{"formula": "Al8 S2 Se3 Te3", "sg": "No. 6", "xc": "PBE+D3(BJ)", "formation energy [eV per atom]": -0.5}
{"formula": "Al3 Sn3 Zr2", "sg": "No. 115", "xc": "DFT-LDA", "formation energy [eV per atom]": -0.3}
{"formula": "GeInSbSe4", "sg": "I-4m2", "xc": "MACE-MPA-0 (machine-learned potential)", "formation energy [eV per atom]": -0.2}
{"formula": "CrSe2", "sg": "Pa-3", "xc": "r2SCAN+rVV10", "formation energy [eV per atom]": -0.6}
{"formula": "Mn2 O4 S1", "sg": "No. 13", "xc": "DFT (PBEsol)", "remark": "doubtful: it includes the strain energy of another functional's geometry", "formation energy [eV per atom]": -0.8}
{"formula": "Sb1 Sc1 Sn1 Te4", "case": "2D sheet", "xc": "DFT (PBE)", "formation energy [eV per atom]": -0.5}
{"formula": "C1 O8 Si3", "sg": "No. 5", "xc": "DFT-LDA", "remark": "doubtful: it includes the strain energy of another functional's geometry", "formation energy [eV per atom]": -2.6}
{"formula": "Cr3 K1 O8", "sg": "No. 12", "case": "ferromagnetic", "xc": "DFT (PBE)", "formation energy [eV per atom]": -1.9}
{"formula": "CuAu-ordered GaAlN₂", "xc": "DFT (PBEsol)", "formation energy [eV per atom]": -1.0}
{"formula": "Fe1 Ni2 Rh1", "sg": "No. 156", "xc": "DFT (r2SCAN)", "remark": "doubtful: it includes the strain energy of another functional's geometry", "formation energy [eV per atom]": 0.0}
{"formula": "Pt1 Se6 Sn1 Zr1", "sg": "No. 146", "xc": "PW91", "remark": "doubtful: it includes the strain energy of another functional's geometry", "formation energy [eV per atom]": -0.6}
{"formula": "Ge2 Pb1 Si1", "sg": "No. 160", "xc": "LDA+SOC", "remark": "doubtful: it includes the strain energy of another functional's geometry", "formation energy [eV per atom]": 0.2}
{"formula": "Lu1 O3 Y1", "sg": "No. 156", "xc": "DFT (PBEsol)", "formation energy [eV per atom]": -3.7}
{"formula": "Ir1 Ni1 Si2 Ti2", "sg": "No. 11", "xc": "RPBE", "remark": "doubtful: it includes the strain energy of another functional's geometry", "formation energy [eV per atom]": -0.9}
{"formula": "C8 Ge1 Si7", "sg": "No. 6", "xc": "TPSS", "remark": "doubtful: it includes the strain energy of another functional's geometry", "formation energy [eV per atom]": -0.3}
{"formula": "N2 Ta1 V1", "sg": "No. 156", "xc": "PET-MAD-S 1.6 (machine-learned potential)", "formation energy [eV per atom]": -1.1}